Calculated properties

r2SCAN predicts that a complex of a P substitutional on Si and a B substitutional on Si in β-Si3N4 (net charge 0 e) (remark: such values missed their lab check) has an initial-state ΔBE(N 1s) vs. defect-free crystal (single atom at r = 3.0 Å from defect center) of 0.94 eV, a Si 2p binding-energy shift from the defect-free crystal in the initial-state approximation (average of 2 atoms 3.2 Å from the defect center) of -0.16 eV, an initial-state ΔBE(Si 2p) vs. defect-free crystal (single atom at r = 3.8 Å from defect center) of -0.19 eV, an initial-state ΔBE(Si 2p) vs. defect-free crystal (single atom at r = 4.2 Å from defect center) of -0.24 eV and an initial-state ΔBE(Si 2p) vs. defect-free crystal (single atom at r = 4.4 Å from defect center) of 0.33 eV.